First-principles data

crystal, symmetry, system, functional, remark, result
NaTiNBr, R3m, "+3% biaxial strain in the (0001) plane, other dimensions held", GGA-PBEsol, -, mean distance to the nearest neighbour 2.404 Å; shortest distance from N to its first shell of neighbours 2.066 Å; longest distance from N to its first shell of neighbours 2.066 Å
MoTe2, -, "sheet, -1.6% uniaxial strain in its plane, at right angles to a shortest lattice vector", GGA-PBEsol, -, mean distance to the nearest neighbour 2.695 Å; height between the outermost atoms 3.628 Å; shortest distance from Mo to its first shell of neighbours 2.695 Å; longest distance from Mo to its first shell of neighbours 2.706 Å; transverse strain in the plane 0.371 %
monoclinic SrCuOS, "Pm, no. 6", "uniaxial strain ∥ [100]: -3%, transverse dimensions constant", DFT-LDA, -, mean distance to the nearest neighbour 2.094 Å; shortest distance from S to its first shell of neighbours 2.133 Å; longest distance from S to its first shell of neighbours 2.560 Å
scheelite-type SrMoO4, "I41/a, no. 88", strained +4.5% in shear between [001] and [110], GGA-PBE, -, mean distance to the nearest neighbour 1.914 Å; shortest distance from O to its first shell of neighbours 1.782 Å; longest distance from O to its first shell of neighbours 1.787 Å
monoclinic NaAgCuF4 (sodium silver copper fluoride), "Pc, no. 7", strained +4.5% in shear between [010] and [001], DFT-LDA, -, mean distance to the nearest neighbour 1.994 Å; shortest distance from F to its first shell of neighbours 1.881 Å; longest distance from F to its first shell of neighbours 1.910 Å
CdZnO2, Pmc21, "+3% uniaxial strain along [001], other dimensions held", GGA-PBE, -, mean distance to the nearest neighbour 2.071 Å; shortest distance from O to its first shell of neighbours 2.009 Å; longest distance from O to its first shell of neighbours 2.267 Å
tetragonal intermetallic Mo2Ag2Cu, "I4mm, no. 107", strained +4.5% in shear between [100] and [001], GGA-PBE, -, mean distance to the nearest neighbour 2.681 Å; shortest distance from Cu to its first shell of neighbours 2.657 Å; longest distance from Cu to its first shell of neighbours 2.844 Å
cubic intermetallic Li3In, "Fm-3m, no. 225", "uniaxial strain ∥ [110]: +3%, transverse dimensions constant", GGA-PBE, -, mean distance to the nearest neighbour 2.875 Å; shortest distance from In to its first shell of neighbours 2.883 Å; longest distance from In to its first shell of neighbours 2.930 Å
TaSnSe4 (tantalum tin selenide), -, atomically thin sheet, GGA-PBEsol, -, mean distance to the nearest neighbour 2.611 Å; height between the outermost atoms 3.386 Å; lattice constant a 3.499 Å; lattice constant b 6.605 Å; mean distance from the Sn site to its 6 nearest neighbours 2.840 Å
rhombohedral ZnHfO3 (zinc hafnium oxide), "R3c, no. 161", strained +3% in shear between [11-20] and [0001], GGA-PBEsol, -, mean distance to the nearest neighbour 1.999 Å; shortest distance from Zn to its first shell of neighbours 1.982 Å; longest distance from Zn to its first shell of neighbours 2.003 Å
Cr2TeO6, P42/mnm, "+1.5% biaxial strain in the (001) plane, other dimensions held", GGA-PBE, not the ground state, mean distance to the nearest neighbour 1.980 Å; shortest distance from Te to its first shell of neighbours 1.974 Å; longest distance from Te to its first shell of neighbours 2.006 Å
rhombohedral MoS2 (molybdenum sulfide), "R3m, no. 160", at the lattice parameters of MoSe2, rev-vdW-DF2, -, mean distance to the nearest neighbour 2.446 Å; mean distance from the S site to its 3 nearest neighbours 2.446 Å
TiVMnRu, P4mm, on the lattice of TiVMnFe, GGA-PBEsol, -, mean distance to the nearest neighbour 2.461 Å; mean distance from the Ru site to its 14 nearest neighbours 2.679 Å
IrPt7Ge2Si6, Pm, on the lattice of IrNi7Ge2Si6, GGA-PBE, -, mean distance to the nearest neighbour 2.357 Å; mean distance from the Pt site to its 10 nearest neighbours 2.545 Å
CoFeSe2, P-4m2, on the lattice of MnFeSe2, rev-vdW-DF2, doubtful, mean distance to the nearest neighbour 2.292 Å; mean distance from the Co site to its 8 nearest neighbours 2.398 Å
rhombohedral intermetallic CuAl5, "R-3c, no. 167", at the lattice parameters of MoAl5, GGA-PBEsol, -, mean distance to the nearest neighbour 2.720 Å; mean distance from the Cu site to its 12 nearest neighbours 2.776 Å
monoclinic InGa3O6 (indium gallium oxide), "Cm, no. 8", "(100) biaxial strain, ε∥ = +3.6%, ε⊥ = 0", GGA-PBE, -, mean distance to the nearest neighbour 1.958 Å; shortest distance from O to its first shell of neighbours 1.890 Å; longest distance from O to its first shell of neighbours 2.315 Å
hexagonal intermetallic BaTl2, "P63/mmc, no. 194", "(0001) biaxial strain, ε∥ = +1.5%, ε⊥ = 0", GGA-PBEsol, -, mean distance to the nearest neighbour 3.281 Å; shortest distance from Ba to its first shell of neighbours 3.512 Å; longest distance from Ba to its first shell of neighbours 4.150 Å
trigonal Ge2BiGaTe5, "P3m1, no. 156", "(0001) biaxial strain, ε∥ = -4.5%, ε⊥ = 0", rev-vdW-DF2, -, mean distance to the nearest neighbour 2.874 Å; shortest distance from Ga to its first shell of neighbours 2.730 Å; longest distance from Ga to its first shell of neighbours 3.012 Å
BiInSe3 (bismuth indium selenide), -, "atomically thin sheet, isotropic in-plane strain of -1.6%", GGA-PBE, -, mean distance to the nearest neighbour 2.805 Å; height between the outermost atoms 6.826 Å; shortest distance from In to its first shell of neighbours 2.685 Å; longest distance from In to its first shell of neighbours 2.964 Å
rhombohedral In5As2Sb3, "R3m, no. 160", at the lattice parameters of In5P2Sb3, GGA-PBEsol, -, mean distance to the nearest neighbour 2.685 Å; mean distance from the As site to its 4 nearest neighbours 2.651 Å
tetragonal SrCaZr2O6 (strontium calcium zirconium oxide), "P4/mmm, no. 123", at the lattice parameters of SrCaTi2O6, GGA-PBEsol, -, mean distance to the nearest neighbour 2.091 Å; mean distance from the Zr site to its 6 nearest neighbours 1.937 Å
CrVTe4, P2/m, +5.4% shear strain between [010] and [001], rev-vdW-DF2, -, mean distance to the nearest neighbour 2.676 Å; shortest distance from V to its first shell of neighbours 2.689 Å; longest distance from V to its first shell of neighbours 2.725 Å
NiAs-type MoN, "P63/mmc, no. 194", "uniaxial strain ∥ [1-100]: -4.5%, transverse dimensions constant", GGA-PBE, -, mean distance to the nearest neighbour 2.145 Å; shortest distance from Mo to its first shell of neighbours 2.145 Å; longest distance from Mo to its first shell of neighbours 2.154 Å